DFT results

Within hybrid DFT (HSE06), NiFe2Mn2 (I4mm) ([001] axis strained uniaxially by -0.5%) is found to have a calculated electronic band gap of 0.0 eV.